Simulation summary

## tetragonal Ru-Pt compound RuPt₃ in P4/mmm, no. 123
DFT-r2SCAN results
density: 19.22 g/cc
signed distance to the hull of all other phases (positive above): 3 meV/atom
crystal binding energy relative to isolated atoms: 5.85 eV per atom
DOS(E_F): 1.19 per eV per atom

## hexagonal lithium tantalum oxide (LiTaO₂) in P6₃/mmc, no. 194
r2SCAN+D4 results
density: 9.70 g/cc
signed distance to the hull of all other phases (positive above): -35 meV/atom

## Cu3AsS4 in Pmn21
DFT-r2SCAN results
density: 4.52 g/cc
signed distance to the hull of all other phases (positive above): 24 meV/atom
crystal binding energy relative to isolated atoms: 3.58 eV per atom
expt.: density = 4.45 g/cm³ (enargite, natural mineral)

## PdGa in P213
DFT-r2SCAN results
density: 9.89 g/cc
signed distance to the hull of all other phases (positive above): -75 meV/atom
crystal binding energy relative to isolated atoms: 4.12 eV per atom
DOS(E_F): 0.26 per eV per atom

## triclinic Li₂Mn₃Si₂O₈ in P1, no. 1
r2SCAN+U results
density: 3.24 g/cc
signed distance to the hull of all other phases (positive above): 52 meV/atom

## Ni3(PO4)2 in Cmce
r2SCAN+U results
density: 4.83 g/cc
signed distance to the hull of all other phases (positive above): 23 meV/atom

## hexagonal Nb-Mn-Ni compound Nb₂Mn₃Ni in P6₃/mmc, no. 194
DFT-r2SCAN results
density: 7.96 g/cc
signed distance to the hull of all other phases (positive above): 22 meV/atom
crystal binding energy relative to isolated atoms: 4.63 eV per atom
DOS(E_F): 0.95 per eV per atom

## triclinic CaSi₂O₅
DFT-r2SCAN results
density: 3.55 g/cc
signed distance to the hull of all other phases (positive above): 62 meV/atom
crystal binding energy relative to isolated atoms: 6.32 eV per atom

## Bi25FeO40 in P23
r2SCAN+U results
density: 9.12 g/cc
signed distance to the hull of all other phases (positive above): 12 meV/atom

## orthorhombic scandium aluminum silicide (Sc₂AlSi) in Amm2, no. 38
DFT-r2SCAN results
density: 3.07 g/cc
signed distance to the hull of all other phases (positive above): 52 meV/atom
DOS(E_F): 0.58 per eV per atom

## half-Heusler LaPdBi
DFT-r2SCAN results
density: 9.09 g/cc
signed distance to the hull of all other phases (positive above): -95 meV/atom
crystal binding energy relative to isolated atoms: 4.54 eV per atom

## monoclinic Cu₂In₂SeS₃ in C2, no. 5
DFT-r2SCAN results
density: 5.03 g/cc
signed distance to the hull of all other phases (positive above): 3 meV/atom
crystal binding energy relative to isolated atoms: 3.61 eV per atom

## beta-As₂Te₃
r2SCAN+D4 results
density: 6.20 g/cc
signed distance to the hull of all other phases (positive above): 19 meV/atom
expt.: As2Te3 (C2/m): density = 6 g/cm³ (300 K)

## tetragonal iridium germanide (Ir₅Ge₇) in I4mm, no. 107
DFT-r2SCAN results
density: 12.34 g/cc
signed distance to the hull of all other phases (positive above): 67 meV/atom
crystal binding energy relative to isolated atoms: 5.50 eV per atom
DOS(E_F): 0.44 per eV per atom

## CaNi2Ge2 in I4/mmm
r2SCAN+rVV10 results
density: 6.22 g/cc
signed distance to the hull of all other phases (positive above): -43 meV/atom
crystal binding energy relative to isolated atoms: 4.60 eV per atom
DOS(E_F): 0.59 per eV per atom

## trigonal lutetium silver telluride (LuAgTe₂) in P3m1, no. 156
DFT-r2SCAN results
density: 7.22 g/cc
signed distance to the hull of all other phases (positive above): 28 meV/atom
crystal binding energy relative to isolated atoms: 3.92 eV per atom
expt.: density = 8.06 g/cm³ (trigonal, CuScS2 type, X-ray)

## orthorhombic Sc-Ti-Pt compound Sc₂TiPt₃ in Immm, no. 71
DFT-r2SCAN results
density: 11.40 g/cc
signed distance to the hull of all other phases (positive above): -10 meV/atom
crystal binding energy relative to isolated atoms: 6.19 eV per atom
DOS(E_F): 0.46 per eV per atom

## tetragonal AgIn₅Te₄S₄ in P4̄2m, no. 111
r2SCAN+rVV10 results
density: 5.21 g/cc
signed distance to the hull of all other phases (positive above): 55 meV/atom
crystal binding energy relative to isolated atoms: 3.26 eV per atom

## tetragonal sodium zinc gallium selenide (NaZn₂GaSe₄) in I4̄2m, no. 121
DFT-r2SCAN results
density: 4.54 g/cc
signed distance to the hull of all other phases (positive above): 49 meV/atom

## CrGa2 in P4/mmm
DFT-r2SCAN results
density: 6.18 g/cc
signed distance to the hull of all other phases (positive above): 37 meV/atom
crystal binding energy relative to isolated atoms: 3.13 eV per atom
DOS(E_F): 0.50 per eV per atom

## cubic Hf-Mo-Tc compound HfMoTc₂ in Fm3̄m, no. 225
DFT-r2SCAN results
density: 12.24 g/cc
signed distance to the hull of all other phases (positive above): -12 meV/atom
crystal binding energy relative to isolated atoms: 6.45 eV per atom
DOS(E_F): 0.35 per eV per atom

## trigonal manganese titanium sulfide (MnTi₂S₆) in P3̄m1, no. 164
r2SCAN+rVV10 results
density: 3.35 g/cc
signed distance to the hull of all other phases (positive above): 1 meV/atom
crystal binding energy relative to isolated atoms: 4.80 eV per atom

## tetragonal HfSiS in P4/nmm, no. 129
r2SCAN+rVV10 results
density: 8.01 g/cc
signed distance to the hull of all other phases (positive above): -104 meV/atom
crystal binding energy relative to isolated atoms: 6.16 eV per atom
DOS(E_F): 0.12 per eV per atom

## tetragonal lanthanum nickel zinc silicide (La₂Ni₄ZnSi₃) in P4mm, no. 99
DFT-r2SCAN results
density: 6.64 g/cc
signed distance to the hull of all other phases (positive above): 38 meV/atom
crystal binding energy relative to isolated atoms: 4.83 eV per atom
DOS(E_F): 0.70 per eV per atom

## orthorhombic Sc-Ag compound ScAg₃ in Pmmn, no. 59
DFT-r2SCAN results
density: 8.46 g/cc
signed distance to the hull of all other phases (positive above): 18 meV/atom
crystal binding energy relative to isolated atoms: 3.37 eV per atom
DOS(E_F): 0.45 per eV per atom

## SmAuAs2 in Pnma
DFT-r2SCAN results
density: 9.65 g/cc
signed distance to the hull of all other phases (positive above): 55 meV/atom
DOS(E_F): 0.11 per eV per atom

## tetragonal LiIn₃P₂S₂ in P4̄m2, no. 115
DFT-r2SCAN results
density: 4.08 g/cc
crystal binding energy relative to isolated atoms: 3.43 eV per atom

## Ti2Re in P-3m1
DFT-r2SCAN results
density: 10.01 g/cc
signed distance to the hull of all other phases (positive above): 4 meV/atom
crystal binding energy relative to isolated atoms: 5.98 eV per atom
DOS(E_F): 0.85 per eV per atom

## calcite-type InBO3 in R-3c
DFT-r2SCAN results
density: 5.50 g/cc
signed distance to the hull of all other phases (positive above): -90 meV/atom
crystal binding energy relative to isolated atoms: 5.68 eV per atom

## tetragonal MgAl₂SiN₄ in I4̄2m, no. 121
DFT-r2SCAN results
density: 3.22 g/cc
signed distance to the hull of all other phases (positive above): 42 meV/atom
crystal binding energy relative to isolated atoms: 5.55 eV per atom

## monoclinic Bi₃AsTe₃S₃ in Cm, no. 8
rev-vdW-DF2 results
density: 6.73 g/cc
signed distance to the hull of all other phases (positive above): 56 meV/atom

## 1H-CaAlSi
rev-vdW-DF2 results
density: 2.40 g/cc
signed distance to the hull of all other phases (positive above): 2 meV/atom
DOS(E_F): 0.34 per eV per atom